With DFT-r2SCAN, we obtain for tetragonal GdPdAl3 [No. 107] a maximum local magnetic moment of 7.16 Bohr magnetons, a magnetization of 0.00 T, a spin polarization ratio at the Fermi energy (absolute value) of 0.0 % and a FM stabilisation energy against the most favourable competing order of -8 meV per magnetic atom.
With DFT-PBE, we obtain for tetragonal Li9Al [No. 123] a volume of 18.9 Å3/atom.
Calculations on tetragonal KLiS [No. 129] with DFT-r2SCAN yield a calculated Eg of 3.73 eV.
Calculations on cubic HfIr2Zn [No. 225] with DFT-PBE yield a formation energy from the elements of -0.70 eV/atom.
Calculations on monoclinic YPaSe4 [No. 10] with DFT-HSE06 yield a calculated Eg of 2.10 eV.
With DFT-HSE06, we obtain for Eu(OH)2·H2O [Pmc21] an Eg^HSE06 of 1.84 eV.
With G0W0 with the Bethe-Salpeter equation (from r²SCAN), we obtain for tetragonal dimagnesium cobalt pentahydride [No. 129] a G0W0-BSE energy of the first direct exciton of 2.13 eV and a calculated exciton binding energy Eb accounted for in the optical band gap of 0.17 eV.
Calculations on tetragonal LaAc3Fe4O12 [No. 137] with DFT-HSE06 yield a formation energy from the elements of -2.72 eV/atom.
With DFT-r2SCAN, we obtain for high-temperature hexagonal CsCuCl3 [P63/mmc] a theoretical density of 3.77 g/cm^3, an energy relative to competing phases of 39 meV/atom, an energy of cohesion of 3.07 eV/atom and a density of states at the Fermi level of 0.72 per eV per atom.
With r²SCAN0, we obtain for cotunnite-type barium chlorobromide a formation energy from the elements of -2.80 eV/atom.
With DFT-PBE, we obtain for tetragonal KNbAs2 [No. 122] a volume of 35.1 Å3/atom.
Calculations on triclinic Fe3TiO6 [No. 1] with r²SCAN+U yield a formation energy from the elements of -2.10 eV/atom.